| compound | space group | case | theory | remark | result | experimental value |
|---|---|---|---|---|---|---|
| La6C2BiSb | Fm-3m | - | HSE03 | - | Hill-averaged Poisson ratio 0.234; speed of sound (longitudinal, polycrystalline) 4.181 km s⁻¹; S-wave velocity of the polycrystalline material 2.463 km s⁻¹; Debye temperature from elastic wave velocities 267.2 K | - |
| CoRuNi16 | C2/m | - | HSE | doubtful: the run may have ended in a false, metastable or unconverged electronic or spin state | magnetic moment 0.99 Bohr magnetons per atom | - |
| UPdSb2 | P4/nmm | - | DFT-LDA | not the ground state | magnetic moment 0.40 Bohr magnetons per atom | - |
| C34H16 | P21/c | - | RS-DDH | - | calculated band gap 2.69 eV | - |
| Ba8Cd3Cu3Zn2 | P1 | - | optPBE-vdW | doubtful: it includes the strain energy of another functional's geometry | E_form -0.21 eV/atom | - |
| elemental chlorine | Cmce | - | HSE06+D3 | - | calculated band gap 4.39 eV | - |
| CI2OS | P21/c | - | rVV10 | - | electron effective mass m* 0.70 mₑ | - |
| SrFe2Se4 | I4/m | +2.4% biaxial strain in the (001) plane | SevenNet-0 (machine-learned potential) | - | energy difference ΔE with respect to the unstrained lattice 3.907 meV per atom; average in-plane normal stress (+ tensile, − compressive) 1.011 GPa | - |
| SrAuBi | I41md | - | HSE | doubtful: it includes the strain energy of another functional's geometry | total energy with respect to the P-6m2 structure 39.47 meV per atom | - |
| ordered Zr0.75Hf0.25O2 | Pmm2 | - | rev-vdW-DF2 | - | electron effective mass m* 0.82 mₑ | - |
| C9H3I2NO2S | C2/c | - | rVV10 | doubtful | electron effective mass m* 3.60 mₑ | - |
| SrAuSi2 | Cmcm | - | rev-vdW-DF2 | doubtful: it includes the strain energy of another functional's geometry | E_form -0.47 eV/atom | - |
| SrY4Ag5 | P4/mmm | - | GGA-PBEsol | - | bulk modulus 64 GPa | - |
| MnPtSi2 | P21 | no spin | BEEF-vdW | doubtful: it includes the strain energy of another functional's geometry | ΔE vs. FM start 105.9 meV per Mn atom | - |
| ordered In0.5Al0.5Sb | R3m | -2% equibiaxial strain in (0001) | PET-OMAD-S (machine-learned potential) | - | average volume per atom 30.9 Å³ per atom | - |
| cupric sulfate | C2/c | - | mBEEF | - | E_form -1.38 eV/atom | CuSO4 (chalcocyanite, Pnma): formation enthalpy = -184.36 kcal/mol, or -1.3324 eV/atom |